We ran HSE06 on a Ge vacancy defect near the (001) Ge/GeO2 interface (8.4 Å into the Ge from interface 2, at a site bonded to 4 Ge, Fermi level at the VBM of Ge, against Ge) (remark: one site in one model; not checked against measurements) and found that its formation energy, charge state 0 is 3.15 eV and its formation energy, charge state -4 is 4.89 eV.
We ran optB88-vdW on rev-vdW-DF2 geometries on an ordered monolayer of the thiol C10H5F17S (R-SH → RS* + H*, R = 1H,1H,2H,2H-perfluorodecyl, H* on a surface anion) on uncovered (110) surface of TiO2 with the rutile structure (2.61 molecules per nm², 1 per cell) (remark: this kind of calculation missed its lab check; sensitive to the slab's thickness; such changes were mostly too negative) and found that its work function shift ΔΦ on coating (vacuum-level step, excluding band bending) is 0.23 eV.
We ran r²SCAN-D4//ωB97X-D3(BJ) on TiCl4 + PH3 → Ti(PH2)Cl3 + HCl (gas-phase protonolysis) (remark: the same calculation in ωB97M-V missed its lab check on transition metals' reaction enthalpies) and found that its heat of reaction ΔH at 298 K is 120.9 kJ/mol.
When an excess W atom in non-crystalline Al3O3N (charge +3, mean over cells) is calculated with r²SCAN+rVV10 on r²SCAN geometries (remark: not checked against measurements; a learned potential made the glass; an electronic state is unsure), the activation barrier for moving 10 Å from the ground-state site is 5.16 eV.
When non-centrosymmetric orthorhombic Pca21 ZrO2 with S on 3.12% of the anion positions (stress-free, Zr32O62S2 cell, uniform polarization reversal with oxygen crossing the cation planes, through Pbcm) is calculated with r2SCAN (remark: not checked against measurements), the ferroelectric switching barrier is 96.7 meV per formula unit, the total energy change on polarization reversal with the dopant configuration frozen is 0.1 meV per formula unit and the P_sp (half the switching charge along c) is 59.8 μC cm⁻².
We ran rev-vdW-DF2 with HSE06 band edges on a La_{Al} center in ordered In0.25Al0.75As (No. 215) (an ordered alloy, with the pure elements as reservoirs) (remark: not converged with the cell's size; not checked against measurements) and found that its defect formation energy at mid-gap is 0.40 eV and its lowest-formation-energy charge state at midgap is 0.00 e.
When the reaction NH3(g) + C2H5* → NH2* + C2H6(g) (exchange with a surface group; the molecule's H atom bonds to the surface group's C atom, and the rest of the molecule stays on the surface) at a surface In atom on otherwise bare InN(11-20) (a neighbouring N bears H, 1.40 nm² cell) is calculated with transition-state theory on rev-vdW-DF2//r²SCAN+rVV10 (remark: not checked against measurements; the barrier may be largely the molecule's release from another site), the log10 of the reaction rate per free site in s⁻¹ from the gas at 1 Torr and 400 °C is 0.9, the log10 of the reaction rate per free site in s⁻¹ from the gas at 1 Torr and 550 °C is 1.2, the log10 of the reaction rate per free site in s⁻¹ from the gas at 1 Torr and 700 °C is 1.4, the log10 of the rate coefficient in s⁻¹ for crossing the barrier out of the adsorbed state at 400 °C is 1.3, the log10 of the rate coefficient in s⁻¹ for crossing the barrier out of the adsorbed state at 550 °C is 3.5 and the log10 of the rate coefficient in s⁻¹ for crossing the barrier out of the adsorbed state at 700 °C is 5.0.
When Au on Ga's site in wurtzite GaN (P63mc) (charge -2, no free-carrier scattering, averaged over directions) is calculated with PBEsol (partly with r²SCAN force constants) + T-matrix and Boltzmann transport (remark: the same calculation in r2SCAN missed its lab check on dopants that give free carriers; the defect's scattering is probably a little low; from a small supercell, whose images affect the defect strongly; rough, as an atom is too loosely held to be harmonic), the defect concentration giving Δκ_L/κ_L,0 = −10% at 300 K is 1.9e+18 cm⁻³ and the defect concentration giving Δκ_L/κ_L,0 = −50% at 300 K is 3.3e+19 cm⁻³.
We ran HSE06 ΔSCF on r²SCAN+rVV10 geometries on a surface Hf atom (bonded to 6 O, and to N of the adsorbate; 0.9 Å below the adsorbate-free surface's top heavy atom; one of 3 alike) beside the adsorbed product of the step Sn(NMe2)4 → Sn(NMe2)3* + NMe2* on bare, unpassivated (-111) surface of the monoclinic polymorph of HfO2 (coverage 0.76 per nm²) (remark: its lab check passed, but had no case like this; its calibration, in a metal, may not carry over; the product may have lower forms; less sure for a transition metal in a compound) and found that its E_B(Hf 4f7/2) (adsorbate-free surface E_vac = 0, calibrated to one experimental line) is 21.60 eV.
We ran LAK on r²SCAN geometries on an O atom (bonded to 2 In and 1 Zn; 2.82 Å from the defect) at an O vacancy (charge +2; the missing O was bonded to 2 In and 2 Zn; nearest metals Zn at 2.4 Å, In at 2.6 Å, Zn at 2.6 Å, In at 2.7 Å and In at 3.3 Å) in amorphous multicomponent oxide with In, Ga and Zn cations in a mole ratio of 5:1:3 (remark: such values missed their lab check; a learned potential made the glass; includes a lasting rearrangement of the glass) and found that its nuclear quadrupole coupling constant C_Q of ¹⁷O is 5.59 MHz.
We ran rev-vdW-DF2 on surface reaction Rh(CF3C(O)CC(CF3)O)(CO)2* = Rh(CO)2* + CF3C(O)CC(CF3)O* at Rh(211) (remark: the barrier may be too low, as DFT didn't follow the whole path) and found that its transition-state Rh–O bond length for the bond being broken is 2.93 angstrom, its modulus of the imaginary harmonic frequency of the transition structure on a rigid slab is 46 cm-1, its net adsorbate charge at the transition state from Bader analysis is -1.23 e and its ΔE_ZPE‡ for the forward reaction is -0.05 eV.
We ran HISS on H interstitial (H_i) near the interface, o-HfO2(100) on a-SiO2 (6.4 Å into the amorphous SiO2 from interface 1, bonded to 1 O at charge +1, bonded to 1 Si at charge -1, Fermi level at the VBM of orthorhombic HfO2, against H2 molecules) (remark: one site in one model; its depth differs with its charge; not checked against measurements) and found that its formation energy, charge state -1 is 6.87 eV.
We ran rev-vdW-DF2 on the sublimation Pb2(hmds)2(OiPr)2(s) → Pb2(hmds)2(OiPr)2(g) (molecular crystal, space group P-1, 1 formula unit per primitive cell) (remark: this method missed its lab check on differences between like compounds) and found that its ΔZPE of sublimation is -1.3 kJ/mol.
When a W_{Be} center in wurtzite BeO is calculated with HSE06, the ZPL position for electron capture by a center of charge +2 is 5.09 eV, the Franck–Condon relaxation energy on electron trapping by the +2 charge state is 1.11 eV, the avg. phonon energy (e⁻ capture at q = +2) is 107 meV, the S (Huang–Rhys, lower bound) for e⁻ capture at q = +2 is 10.4, the classical ΔE_b for nonradiative electron capture at charge +2 is 3.56 eV and the luminescence peak if a centre of charge +2 captures an electron radiatively is 3.98 eV.
We ran PBEsol on the band of the Si-O stretch of OH bonded to Si (2 modes per cell) at the reacting site before the step O-Ru(EtCp)* + N2H4 → O-Ru(NHNH2)* + EtCpH (earlier: Ru(EtCp)(dmpd) binds at O-H and loses dmpd as Hdmpd; dmpd = 2,4-dimethylpentadienyl) on α-cristobalite SiO2(101) surface with 4.9 single silanol groups per nm² (1.6 nm² cell) (remark: not checked against measurements; another conformer than in r2SCAN+rVV10; rough, from few k-points) and found that its I_IR per cell (in-plane, x + y) is 360 km/mol.
We ran r2SCAN on an O atom (bonded to 1 In, 1 Ga and 1 Zn; 2.66 Å from the defect) at interstitial H (charge +1; as a hydroxyl; nearest metals Ga at 2.4 Å, In at 2.8 Å, Ga at 2.8 Å, Ga at 3.0 Å and In at 3.1 Å) in amorphous multicomponent oxide with In, Ga and Zn cations in a mole ratio of 1:4:1 (remark: such values missed their lab check; a learned potential made the glass) and found that its nuclear quadrupole coupling constant C_Q of ¹⁷O is -3.98 MHz and its asymmetry parameter η of the electric field gradient tensor is 0.73.
We ran r²SCAN+rVV10//rev-vdW-DF2 on hydrogen loss from adsorbed CH3CH2OH (CH3CH2OH* → CH3CH2O* + H*) on the Ru(0001) slab carrying 1.9 preadsorbed C5H4Me groups per nm² (1.59 nm² cell) (remark: the same calculation in rev-vdW-DF2 missed its lab check on clean surfaces' barriers; the clean surface's cell may differ in width) and found that its transition-state destabilization relative to the clean surface, both energies referenced to the gas (positive = less stable) is -0.09 eV.
When the O_{i}-V_{Ge} complex in zinc-blende Si0.5Ge0.5 (No. 216) (an ordered alloy, net spin 1 μB at charge -1 and 0 μB at charge -2) is calculated with r2SCAN (remark: the same atoms are lower as another defect; such values missed their lab check), the spectral width of the emission at T = 0 K (h⁺ capture, initial q = -2) is 0.09 eV.
When an O vacancy (charge 0; 1.0 Å into the amorphous HfO2 from the interface; nearest its centre are Si at 1.3 Å, Hf at 1.9 Å and O at 2.3 Å) in a stack of (001)Si/HfO2 structure is calculated with PBEsol on HSE06 geometries (remark: atoms' shifts narrowly missed their lab check; one small model of the interface), the initial-state shift in the 2p binding energy of one silicon atom caused by the defect centered 1.3 Å away is -0.50 eV, the initial-state shift in the 4f binding energy of one hafnium atom caused by the defect centered 1.9 Å away is 0.36 eV, the initial-state shift in the 1s binding energy of one oxygen atom caused by the defect centered 2.3 Å away is 0.17 eV, the initial-state shift in the 1s binding energy of one oxygen atom caused by the defect centered 2.7 Å away is 0.12 eV, the initial-state shift in the 4f binding energy of one hafnium atom caused by the defect centered 2.7 Å away is -0.07 eV and the initial-state shift in the 1s binding energy of one oxygen atom caused by the defect centered 2.8 Å away is 0.08 eV.
When the cleavage of the Zr–O bond by aqueous OH⁻ in the Zr(OH)3-OZr(OH)3 cluster model of ZrO2 (3 further explicit waters, etchant at 1 mol/L, hydrolysis) is calculated with r²SCAN-D4/SMD//B3LYP-D4 (remark: this method missed its lab check; the metal has fewer neighbors than in many solids, so may react far more easily than its film; the metal may hold too few waters; ωB97M-V's barriers on metals are below measured ones; forms with a further bridge, which can be much lower, were left out), the ΔG‡(25 °C, largest rise from reactants or any earlier minimum) is 42.3 kJ/mol and the log10(k_Eyring/s⁻¹) per bond at 25 °C with 1 mol/L etchant is 5.4.
When an O atom (bonded to 3 Ga; 3.97 Å from the defect) at interstitial H (charge -1; as H on metal; nearest metals Ga at 1.5 Å, Zn at 2.0 Å, Ga at 3.0 Å, Ga at 3.3 Å and Ga at 3.3 Å) in amorphous ternary oxide containing gallium and zinc in a mole ratio of 5 to 1 is calculated with r2SCAN (remark: not checked against measurements; a learned potential made the glass; usually not the lowest form at this charge; includes a lasting rearrangement of the glass; without the cell's charged background, about 0.2 eV higher per unit of positive charge; with the core hole its sign may differ), the initial-state ΔBE(O 1s) vs. the O mean in the defect-free film is 0.00 eV and the initial-state O 1s core-level binding energy shift relative to the same atom in the defect-free structure is -0.23 eV.
When one In atom on free-standing monolayer 1H-MoS2 with two S vacancies, one in each face and as close as they can be, at 2% biaxial tension (where it lands, in a periodic sheet of 79 atoms) is calculated with HSE06+rVV10 on r²SCAN+rVV10 geometries, the HOMO energy referenced to vacuum at the atom-bearing face is -5.77 eV and the LUMO energy relative to the vacuum level on the atom's side is -4.60 eV.
When a C atom (bonded to H, 2 C and Ru; C-C 1.50 to 1.51 Å, C-Ru 2.14 Å) of intact adsorbed RuCp2 on bare RuAl(110) (coverage 1.00 per nm²) is calculated with r²SCAN+rVV10 (remark: partly dissociated, with a bond stretched by over 18%; at best metastable, as a reacted form is lower), the bond length d(C-H) is 1.10 angstrom and the height h above the top non-H atom of the adsorbate-free slab is 2.5 angstrom.
We ran B3LYP-D4/C-PCM on the first transition state for Si–O bond cleavage in Si(OH)F2-OSiH3 (SiO2 cluster model) by HF in water (4 further explicit waters, etchant at 1 mol/L, associative path; at this point: Si-F forms and H transfer) and found that its length of the Si–O bond to the leaving group is 1.613 angstrom, its magnitude of the imaginary wavenumber is 205 cm-1, its r(Si–F, forming) is 2.321 angstrom and its entering group–reaction centre–leaving group angle is 80 deg.